First-principles data

crystal & space group & system & experiment & theory & remark & result \\
\hline
CaBa2TeO6 & Fm-3m & under 3 GPa pressure & - & GGA-PBEsol & doubtful & static dielectric constant 17 \\
Ta2SrBaO6 & Fm-3m & - & - & GGA-PBEsol & - & formation energy -3.0 eV/atom \\
Hf2CaSrO6 & P4/mmm & - & - & GW (G0W0 from PBE) & - & calculated band gap 5.4 eV \\
SnTiBa2O6 & P4/mmm & - & - & r²SCAN & - & volume 13 Å³/atom \\
TiHfAs2Br2 & - & freestanding sheet, biaxial strain ε∥ = +2% & - & LAK & doubtful & ionization potential 5.6 eV \\
Co6WTi & P4/mmm & - & - & LDA & doubtful: it includes the strain energy of another functional's geometry & formation energy -0.3 eV/atom \\
Zn3CdS2Te2 & P-4m2 & - & - & GGA-PBE & - & volume 26 Å³/atom \\
VBiSe2Te2 & P2/m & - & - & PBE+D3(BJ) & - & mean distance from the Bi site to its 6 nearest neighbours 2.939 Å \\
cubic LaAlO3 & Pm-3m & -1.5% biaxial strain in the (001) plane & - & PET-OMAD-S (machine-learned potential) & - & energy relative to the unstrained cell 5.716 meV/atom; mean in-plane stress, positive in tension -5.873 GPa \\
MoTi4C5 & R-3m & - & - & GGA-PBE & - & lattice constant a 3.060 Å; lattice constant c 37.74 Å; density 5.655 g/cm³; mean distance to the nearest neighbour 2.164 Å \\
LaSbRu2O6 & R32 & - & - & GGA-PBE & - & density of states within about 0.2 eV of the Fermi level 0.538 states/eV per atom; spin polarisation near the Fermi level -65.47 %; largest spin moment on one atom 0.717 μB \\
MoWS2Te2 & P-6m2 & - & - & GGA-PBE & doubtful: the gap is so narrow that the bands may be crossed or inverted & calculated smallest direct gap 0.378 eV \\
Zn3Cd2MgO6 & R3 & - & - & GGA-PBE & - & electron effective mass 0.14 m_e \\
SnPbS2 & Pmc2_1 & - & - & LDA & doubtful: it includes the strain energy of another functional's geometry & energy relative to the C2/m structure -8.19 meV/atom \\
Ni3Rb2S4 & Fmmm & -1.5% uniaxial deformation along [010] & - & vdW-DF-cx & - & energy relative to the unstrained cell 0.976 meV/atom; uniaxial stress, positive in tension -0.996 GPa \\
GaRbO2 & Fd-3m & under biaxial strain of -1% in the (001) plane & - & HSE06@PBE & - & calculated smallest direct gap 4.292 eV \\
Mo3WS8 & Cm & [010] axis strained by +2%, remaining dimensions unchanged & - & PET-OMAD-S+D3(BJ) (machine-learned potential) & - & energy relative to the unstrained cell 4.879 meV/atom; uniaxial stress, positive in tension 4.764 GPa \\
SeBr & Aea2 & -0.8% biaxial strain in the (010) plane & - & rev-vdW-DF2 & - & hole mass (harmonic mean over directions) 1.217 m_e; energy relative to the unstrained cell 0.677 meV/atom; mean in-plane stress, positive in tension -0.342 GPa \\
BaPbHf2O6 & Amm2 & - & - & MACE-MPA-0+D3(BJ) (machine-learned potential) & - & lowest optical phonon at the zone centre (negative if imaginary) -26.88 cm⁻¹ \\
rutile TiO2 & P42/mnm & +1.2% biaxial strain in the (110) plane & unstrained TiO2 (rutile, P42/mnm): band gap 3.0 eV & GFN1-xTB (tight binding) & - & calculated band gap 1.5 eV \\
SnVSe4 & P-3m1 & - & - & r²SCAN & - & density of states within about 0.2 eV of the Fermi level 0.443 states/eV per atom; spin polarisation near the Fermi level 71.25 %; largest spin moment on one atom 1.533 μB \\
SnAl2BaO6 & R32 & under 4.5 GPa pressure & - & rigid-ion Morse (force field) & - & volume 11 Å³/atom \\
VNbLi2F6 & R3 & - & - & LDA & doubtful & calculated band gap 0.4 eV \\
HfVN2 & P4/mmm & - & - & GGA-PBE & - & magnetic moment 0.4 μB/atom \\
In3AlO6 & R3 & +2.4% biaxial strain in the (0001) plane & - & GGA-PBE & - & calculated smallest direct gap 1.424 eV \\
YTlNi6O8 & Pm-3 & - & - & PBE+U & - & magnetic moment 0.6 μB/atom \\
AlNiZr & P-62m & under biaxial strain of -4.5% in the (0001) plane & - & GGA-PBEsol & doubtful & energy relative to the unstrained cell 9.261 meV/atom \\
double perovskite Cs2AgInBr6 & Fm-3m & - & - & PET-OMat-S (machine-learned potential) & - & shear modulus (Hill average) 8.55 GPa; Young's modulus (Hill average) 22.74 GPa; elastic constant C11 31.79 GPa; elastic constant C12 17.57 GPa; elastic constant C44 9.67 GPa; Poisson's ratio (Hill average) 0.330 \\
Ru2LaP2 & I4/mmm & under biaxial strain of -2.4% in the (110) plane & - & CHGNet 0.3.0 (machine-learned potential) & - & volume 17 Å³/atom \\
ReMo2WS8 & Imm2 & under biaxial strain of +1.6% in the (010) plane & - & PBE+D3(BJ) & - & volume 18 Å³/atom \\
ZnIn2S4 & - & sheet, +1.2% biaxial strain in its plane & - & PET-MAD-S 1.6 (machine-learned potential) & - & energy relative to the unstrained cell 3.184 meV/atom; mean in-plane stress, positive in tension 2.220 N/m \\
niobium diarsenide (NbAs2) & I4/mmm & - & - & rev-vdW-DF2 & - & formation energy -0.4 eV/atom \\